Simulation summary

1. Si7C (P-43m, no. 215), mobile holes (h⁺): HSE06+SOC S (300 K, doping 1e+18 cm⁻³) 444 uV/K, S (300 K, doping 1e+19 cm⁻³) 284 uV/K, S (300 K, doping 1e+20 cm⁻³) 129 uV/K, S (300 K, doping 1e+21 cm⁻³) 40 uV/K
2. GeSb4S7 (P21/m, no. 11), mobile holes (h⁺): r2SCAN+SOC (remark: The undoped crystal's own electrons and holes change the coefficient by 10 μV/K or more up to 10¹⁸ per cm³ at 900 K, and the second set's often at heavier doping and lower temperature too. Those values hang on the gap, and on giving electrons and holes the same relaxation time. r2SCAN usually makes a gap too narrow. HSE06 gives these bands a gap of 1.58 eV) S (300 K, doping 1e+18 cm⁻³) 553 uV/K, S (300 K, doping 1e+19 cm⁻³) 356 uV/K, S (300 K, doping 1e+20 cm⁻³) 169 uV/K, S (300 K, doping 1e+21 cm⁻³) 48 uV/K
3. BiLiO2 (Ibam, no. 72), CB electrons: r2SCAN+SOC S (300 K, doping 1e+18 cm⁻³) -564 uV/K, S (300 K, doping 1e+19 cm⁻³) -366 uV/K, S (300 K, doping 1e+20 cm⁻³) -170 uV/K, S (300 K, doping 1e+21 cm⁻³) -39 uV/K
4. SnZn2GeAs4 (I-4, no. 82), mobile holes (h⁺): r2SCAN+SOC (remark: The undoped crystal's own electrons and holes change the coefficient by 10 μV/K or more up to 10¹⁸ per cm³ at 600 K and up to 10¹⁹ at 900 K, and the second set's often at heavier doping and lower temperature too. Those values, of which some even have their sign reversed, hang on the gap, and on giving electrons and holes the same relaxation time. r2SCAN usually makes a gap too narrow. HSE06 gives these bands a gap of 0.82 eV) S (300 K, doping 1e+18 cm⁻³) 435 uV/K, S (300 K, doping 1e+19 cm⁻³) 245 uV/K, S (300 K, doping 1e+20 cm⁻³) 101 uV/K, S (300 K, doping 1e+21 cm⁻³) 40 uV/K
5. NaBC6H3F5 (P21), holes: HSE06+SOC S (300 K, doping 1e+18 cm⁻³) 723 uV/K, S (300 K, doping 1e+19 cm⁻³) 525 uV/K, S (300 K, doping 1e+20 cm⁻³) 329 uV/K, S (300 K, doping 1e+21 cm⁻³) 147 uV/K
6. C12H2AgBr2N4 (P-1, no. 2), CB electrons: r2SCAN+SOC (remark: The undoped crystal's own electrons and holes change the coefficient by 10 μV/K or more up to 10¹⁸ per cm³ at 300 K, up to 10²⁰ at 600 K and up to 10²⁰ at 900 K, and the second set's often at heavier doping and lower temperature too. Those values, of which some even have their sign reversed, hang on the gap, and on giving electrons and holes the same relaxation time. r2SCAN usually makes a gap too narrow. HSE06 gives these bands a gap of 0.55 eV) S (300 K, doping 1e+18 cm⁻³) -484 uV/K, S (300 K, doping 1e+19 cm⁻³) -418 uV/K, S (300 K, doping 1e+20 cm⁻³) -227 uV/K, S (300 K, doping 1e+21 cm⁻³) -46 uV/K
7. Na2Cd(SO4)2 (sodium cadmium sulfate) (C2/c, no. 15), mobile holes (h⁺): HSE06+SOC S (300 K, doping 1e+18 cm⁻³) 692 uV/K, S (300 K, doping 1e+19 cm⁻³) 493 uV/K, S (300 K, doping 1e+20 cm⁻³) 297 uV/K, S (300 K, doping 1e+21 cm⁻³) 115 uV/K
8. AuPdAgF6 (P42nm, no. 102), CB electrons: r2SCAN+SOC (remark: The undoped crystal's own electrons and holes change the coefficient by 10 μV/K or more up to 10¹⁹ per cm³ at 600 K and up to 10²⁰ at 900 K, and the second set's often at heavier doping and lower temperature too. Those values hang on the gap, and on giving electrons and holes the same relaxation time. r2SCAN usually makes a gap too narrow. HSE06 gives these bands a gap of 1.04 eV) S (300 K, doping 1e+18 cm⁻³) -600 uV/K, S (300 K, doping 1e+19 cm⁻³) -404 uV/K, S (300 K, doping 1e+20 cm⁻³) -221 uV/K, S (300 K, doping 1e+21 cm⁻³) -64 uV/K
9. SrSc2S4 (Pnma), holes: r2SCAN+SOC S (300 K, doping 1e+18 cm⁻³) 498 uV/K, S (300 K, doping 1e+19 cm⁻³) 302 uV/K, S (300 K, doping 1e+20 cm⁻³) 125 uV/K, S (300 K, doping 1e+21 cm⁻³) 47 uV/K
10. Cu2ZnSiTe2Se2 (C2), electrons: HSE06+SOC S (300 K, doping 1e+18 cm⁻³) -300 uV/K, S (300 K, doping 1e+19 cm⁻³) -163 uV/K, S (300 K, doping 1e+20 cm⁻³) -68 uV/K
11. M-yttrium tantalate, CB electrons: r2SCAN+SOC S (300 K, doping 1e+18 cm⁻³) -648 uV/K, S (300 K, doping 1e+19 cm⁻³) -450 uV/K, S (300 K, doping 1e+20 cm⁻³) -256 uV/K, S (300 K, doping 1e+21 cm⁻³) -92 uV/K
12. Ba3SiS5 (I4/mcm, no. 140), CB electrons: r2SCAN+SOC S (300 K, doping 1e+18 cm⁻³) -530 uV/K, S (300 K, doping 1e+19 cm⁻³) -334 uV/K, S (300 K, doping 1e+20 cm⁻³) -154 uV/K, S (300 K, doping 1e+21 cm⁻³) -63 uV/K
13. brannerite-type magnesium metavanadate (C2/m, no. 12), CB electrons: HSE06+SOC S (300 K, doping 1e+18 cm⁻³) -756 uV/K, S (300 K, doping 1e+19 cm⁻³) -558 uV/K, S (300 K, doping 1e+20 cm⁻³) -360 uV/K, S (300 K, doping 1e+21 cm⁻³) -170 uV/K
14. YBS3 (P21/c), electrons: r2SCAN+SOC S (300 K, doping 1e+18 cm⁻³) -572 uV/K, S (300 K, doping 1e+19 cm⁻³) -376 uV/K, S (300 K, doping 1e+20 cm⁻³) -198 uV/K, S (300 K, doping 1e+21 cm⁻³) -78 uV/K
15. InTaO4 (C2/m), holes: r2SCAN+SOC S (300 K, doping 1e+18 cm⁻³) 705 uV/K, S (300 K, doping 1e+19 cm⁻³) 506 uV/K, S (300 K, doping 1e+20 cm⁻³) 309 uV/K, S (300 K, doping 1e+21 cm⁻³) 121 uV/K
16. BaBOF3 (P21/c, no. 14), mobile holes (h⁺): r2SCAN+SOC (remark: The holes are so heavy that they may hop rather than move in bands, which the calculation assumes) S (300 K, doping 1e+18 cm⁻³) 725 uV/K, S (300 K, doping 1e+19 cm⁻³) 527 uV/K, S (300 K, doping 1e+20 cm⁻³) 329 uV/K, S (300 K, doping 1e+21 cm⁻³) 135 uV/K
17. Sr5Si3 (I4/mcm), holes: r2SCAN+SOC (remark: The undoped crystal's own electrons and holes change the coefficient by 10 μV/K or more up to 10²¹ per cm³ at 300 K, up to 10²¹ at 600 K and up to 10²¹ at 900 K, and the second set's often at heavier doping and lower temperature too. Those values hang on the overlap, and on giving electrons and holes the same relaxation time. r2SCAN can close a real gap. HSE06 gives these bands no gap) S (300 K, doping 1e+18 cm⁻³) 11 uV/K, S (300 K, doping 1e+19 cm⁻³) 11 uV/K, S (300 K, doping 1e+20 cm⁻³) 11 uV/K, S (300 K, doping 1e+21 cm⁻³) 8 uV/K
18. ZnAgYF6 (P-31c, no. 163), CB electrons: r2SCAN+SOC S (300 K, doping 1e+18 cm⁻³) -417 uV/K, S (300 K, doping 1e+19 cm⁻³) -224 uV/K, S (300 K, doping 1e+20 cm⁻³) -72 uV/K
19. Na2HPO4·H2O (P-1), electrons: HSE06+SOC S (300 K, doping 1e+18 cm⁻³) -405 uV/K, S (300 K, doping 1e+19 cm⁻³) -214 uV/K, S (300 K, doping 1e+20 cm⁻³) -69 uV/K
20. HfScAgS4 (Imma, no. 74), CB electrons: HSE06+SOC S (300 K, doping 1e+18 cm⁻³) -388 uV/K, S (300 K, doping 1e+19 cm⁻³) -203 uV/K, S (300 K, doping 1e+20 cm⁻³) -87 uV/K, S (300 K, doping 1e+21 cm⁻³) -44 uV/K
21. ScAs3S6 (P21/m), holes: r2SCAN+SOC (remark: The undoped crystal's own electrons and holes change the coefficient by 10 μV/K or more up to 10¹⁸ per cm³ at 600 K and up to 10¹⁹ at 900 K, and the second set's often at heavier doping and lower temperature too. Those values, of which some even have their sign reversed, hang on the gap, and on giving electrons and holes the same relaxation time. r2SCAN usually makes a gap too narrow. HSE06 gives these bands a gap of 1.25 eV) S (300 K, doping 1e+18 cm⁻³) 558 uV/K, S (300 K, doping 1e+19 cm⁻³) 360 uV/K, S (300 K, doping 1e+20 cm⁻³) 169 uV/K, S (300 K, doping 1e+21 cm⁻³) 12 uV/K
22. GaSiS3 (P-31m, no. 162), CB electrons: HSE06+SOC S (300 K, doping 1e+18 cm⁻³) -544 uV/K, S (300 K, doping 1e+19 cm⁻³) -347 uV/K, S (300 K, doping 1e+20 cm⁻³) -162 uV/K, S (300 K, doping 1e+21 cm⁻³) -44 uV/K
23. pyrite-type palladium pernitride, CB electrons: HSE06+SOC S (300 K, doping 1e+18 cm⁻³) -50 uV/K, S (300 K, doping 1e+19 cm⁻³) -264 uV/K, S (300 K, doping 1e+20 cm⁻³) -156 uV/K, S (300 K, doping 1e+21 cm⁻³) -37 uV/K
24. Ca4N2S (Cmcm, no. 63), mobile holes (h⁺): HSE06+SOC S (300 K, doping 1e+18 cm⁻³) 597 uV/K, S (300 K, doping 1e+19 cm⁻³) 400 uV/K, S (300 K, doping 1e+20 cm⁻³) 210 uV/K, S (300 K, doping 1e+21 cm⁻³) 68 uV/K
25. SnGaInF6 (P3m1, no. 156), mobile holes (h⁺): HSE06+SOC S (300 K, doping 1e+18 cm⁻³) 731 uV/K, S (300 K, doping 1e+19 cm⁻³) 533 uV/K, S (300 K, doping 1e+20 cm⁻³) 336 uV/K, S (300 K, doping 1e+21 cm⁻³) 148 uV/K
26. BaZnSi (P63/mmc), electrons: HSE06+SOC S (300 K, doping 1e+18 cm⁻³) 1 uV/K, S (300 K, doping 1e+19 cm⁻³) 1 uV/K, S (300 K, doping 1e+20 cm⁻³) 0 uV/K, S (300 K, doping 1e+21 cm⁻³) -7 uV/K
27. DyLi3Sb2 (P-3m1, no. 164), CB electrons: HSE06 S (300 K, doping 1e+18 cm⁻³) -155 uV/K, S (300 K, doping 1e+19 cm⁻³) -269 uV/K, S (300 K, doping 1e+20 cm⁻³) -111 uV/K, S (300 K, doping 1e+21 cm⁻³) -37 uV/K
28. delta′-NbN (P63/mmc), holes: HSE06+SOC S (300 K, doping 1e+18 cm⁻³) 7 uV/K, S (300 K, doping 1e+19 cm⁻³) 7 uV/K, S (300 K, doping 1e+20 cm⁻³) 7 uV/K, S (300 K, doping 1e+21 cm⁻³) 8 uV/K
29. Pt3Ge (I4/mcm, no. 140), mobile holes (h⁺): r2SCAN+SOC (remark: The undoped crystal's own electrons and holes change the coefficient by 10 μV/K or more up to 10²¹ per cm³ at 300 K, up to 10²¹ at 600 K and up to 10²¹ at 900 K, and the second set's often at heavier doping and lower temperature too. Those values hang on the overlap, and on giving electrons and holes the same relaxation time. HSE06 gives these bands no gap) S (300 K, doping 1e+18 cm⁻³) 39 uV/K, S (300 K, doping 1e+19 cm⁻³) 40 uV/K, S (300 K, doping 1e+20 cm⁻³) 48 uV/K, S (300 K, doping 1e+21 cm⁻³) 62 uV/K
30. In2GeSe (I-42d, no. 122), CB electrons: HSE06+SOC S (300 K, doping 1e+18 cm⁻³) -109 uV/K, S (300 K, doping 1e+19 cm⁻³) -35 uV/K
31. MoO3 (molybdenum(VI) oxide) (Cmcm, no. 63), CB electrons: r2SCAN+SOC (remark: The undoped crystal's own electrons and holes change the coefficient by 10 μV/K or more up to 10¹⁹ per cm³ at 600 K and up to 10²⁰ at 900 K, and the second set's often at heavier doping and lower temperature too. Those values hang on the gap, and on giving electrons and holes the same relaxation time. r2SCAN usually makes a gap too narrow. HSE06 gives these bands a gap of 1.10 eV) S (300 K, doping 1e+18 cm⁻³) -455 uV/K, S (300 K, doping 1e+19 cm⁻³) -262 uV/K, S (300 K, doping 1e+20 cm⁻³) -86 uV/K, S (300 K, doping 1e+21 cm⁻³) -17 uV/K
32. ordered Mg0.2Cd0.8S (R3m, no. 160), CB electrons: HSE06+SOC S (300 K, doping 1e+18 cm⁻³) -286 uV/K, S (300 K, doping 1e+19 cm⁻³) -116 uV/K, S (300 K, doping 1e+20 cm⁻³) -29 uV/K